Computed values

a-SiO2 with an OH site density of 4.1 sites/nm², reaction O-H* + MoO2Cl2 → O-MoO2Cl* + HCl at a full inhibitor layer of butyltrihydroxysilane (bound by Si(nBu)(OH)3 + H* → SiC4H11O2* + H2O; 2.8 per nm²), less one molecule per cell,, supercell area 1.45 nm², p_gas = 10 Pa | transition-state theory on HSE06-D3(BJ)//r²SCAN+rVV10 (remark: not checked against measurements; one patch of a glass that a learned potential made; the slab has a lower form; with estimated vibrations) | log₁₀ of the net reaction rate per surface site (s⁻¹) at 250 °C, side reactions ignored: 4.1 | log₁₀ of the net reaction rate per surface site (s⁻¹) at 400 °C, side reactions ignored: 3.3 | log₁₀ of the net reaction rate per surface site (s⁻¹) at 550 °C, side reactions ignored: 2.5